DFT results

Task: estimate the transition-state theory on r2SCAN+rVV10 result for H2O adsorbed on a full inhibitor layer of butanethiol (bound by BuSH → C4H9* + S* + ½ H2; 2.7 per nm²) on bare W(110) (1.48 nm² cell, gas at 10 Pa) (remark: this method missed its lab check on layers' densities and losses; includes a rearrangement of the surface).
Answer: log10 of the equilibrium fractional coverage by the intact molecule, ignoring reactions (250 °C) -7.6

Task: estimate the transition-state theory on HSE06-D3(BJ)//r2SCAN+rVV10 result for Mo(CO)6 adsorbed on a full inhibitor layer of acetic acid (bound by AcOH + OH* → C2H3O2* + H2O; 3.4 per nm²), less one molecule per cell, on a-SiO2 (4.1 OH/nm²) (cell footprint 1.45 nm², gas pressure set to 10 Pa) (remark: not checked against measurements; one patch of a glass that a learned potential made; the slab has a lower form; with estimated vibrations).
Answer: log10 of the equilibrium fractional coverage by the intact molecule, ignoring reactions (250 °C) -7.1

Task: estimate the transition-state theory on rev-vdW-DF2//r2SCAN+rVV10 result for (1-ethyl-1,4-cyclohexadiene)(ethylbenzene)ruthenium adsorbed on a-HfO2 (6.7 OH/nm²) (cell footprint 1.19 nm², gas pressure set to 10 Pa) (remark: not checked against measurements; crowded by its periodic images; one patch of a glass that a learned potential made).
Answer: log10 of the equilibrium fractional coverage by the intact molecule, ignoring reactions (250 °C) -4.8

Q: What does transition-state theory on optB88-vdW//r2SCAN+rVV10 give for TaCl5 adsorbed on a full inhibitor layer of aniline (bound by aniline → C6H6N* + ½ H2; 1.9 per nm²) on bare Ru(0001) (1.57 nm² cell, gas at 10 Pa) (remark: not checked against measurements; the inhibitors move aside, over an unknown barrier; with estimated vibrations)?
A: The log10 of the equilibrium fractional coverage by the intact molecule, ignoring reactions (400 °C) is 0.0.

Q: What does transition-state theory on r2SCAN+rVV10 give for RuO4 adsorbed on a full inhibitor layer of HCOOH (bound by HCOOH → CHO2* + ½ H2; 6.7 per nm²), less one molecule per cell, on clean copper (111) surface (cell footprint 1.48 nm², gas pressure set to 10 Pa) (remark: not checked against measurements; with estimated vibrations)?
A: The log10 of the equilibrium fractional coverage by the intact molecule, ignoring reactions (250 °C) is 0.0.

Q: What does transition-state theory on optB88-vdW//r2SCAN+rVV10 give for (dimethylamino)trimethylsilane adsorbed on TiN(111), with a full layer of F in the places of the next N (0.93 nm² cell, gas at 10 Pa) (remark: not checked against measurements)?
A: The log10 of the equilibrium fractional coverage by the intact molecule, ignoring reactions (250 °C) is -7.2.

Task: estimate the transition-state theory on optB88-vdW//r2SCAN+rVV10 result for tricarbonyl(1,3-cyclohexadiene)ruthenium adsorbed on clean molybdenum (110) surface (cell footprint 1.12 nm², gas pressure set to 10 Pa) (remark: not checked against measurements).
Answer: log10 of the equilibrium fractional coverage by the intact molecule, ignoring reactions (250 °C) 0.0

Q: What does transition-state theory on rev-vdW-DF2//r2SCAN+rVV10 give for tetrakis(dimethylamido)hafnium adsorbed on a full inhibitor layer of aniline (bound by aniline + OH* → C6H6N* + H2O; 4.5 per nm²), less one molecule per cell, on a-Al2O3 (7.2 OH/nm²) (cell footprint 1.11 nm², gas pressure set to 10 Pa) (remark: not checked against measurements; one patch of a glass that a learned potential made; the slab has a lower form; with estimated vibrations)?
A: The log10 of the equilibrium fractional coverage by the intact molecule, ignoring reactions (250 °C) is -10.1.

Task: estimate the transition-state theory on optB88-vdW//r2SCAN+rVV10 result for MoO2Cl2 adsorbed on a full inhibitor layer of trimethoxy(propyl)silane (bound by Si(nPr)(OMe)3 + H* → SiC5H13O2* + CH4O; 2.0 per nm²), less one molecule per cell, on a-TiO2 (4.1 OH/nm²) (cell footprint 1.46 nm², gas pressure set to 10 Pa) (remark: not checked against measurements; one patch of a glass that a learned potential made; with estimated vibrations).
Answer: log10 of the equilibrium fractional coverage by the intact molecule, ignoring reactions (400 °C) -4.4

Q: What does transition-state theory on r2SCAN+rVV10 give for PH3 adsorbed on amorphous Si3N4 surface with 4.3 NH2 nm⁻² and 4.3 NH nm⁻² (cell footprint 1.16 nm², gas pressure set to 10 Pa) (remark: not checked against measurements; one patch of a glass that a learned potential made; the slab has a lower form)?
A: The log10 of the equilibrium fractional coverage by the intact molecule, ignoring reactions (250 °C) is -8.2.

Task: estimate the transition-state theory on HSE06-D3(BJ)//r2SCAN+rVV10 result for HfCl4 adsorbed on a full inhibitor layer of acetic acid (bound by AcOH + OH* → C2H3O2* + H2O; 4.1 per nm²), less one molecule per cell, on native oxide of molybdenum, modeled as amorphous MoO3 with 4.1 OH per nm² (cell footprint 1.46 nm², gas pressure set to 10 Pa) (remark: not checked against measurements; a better pose may have been missed; a structure isn't fully relaxed; one patch of a glass that a learned potential made; the reference layer relaxed to a lower form; with estimated vibrations).
Answer: log10 of the equilibrium fractional coverage by the intact molecule, ignoring reactions (250 °C) -2.3

Q: What does transition-state theory on optB88-vdW//r2SCAN+rVV10 give for HfCl4 adsorbed on a full inhibitor layer of butanethiol (bound by BuSH + OH* → C4H9S* + H2O; 3.0 per nm²) on hydroxylated m-ZrO2(-111) with 4.5 bridging OH/nm² (cell footprint 1.33 nm², gas pressure set to 10 Pa) (remark: not checked against measurements; with estimated vibrations)?
A: The log10 of the equilibrium fractional coverage by the intact molecule, ignoring reactions (250 °C) is 0.0.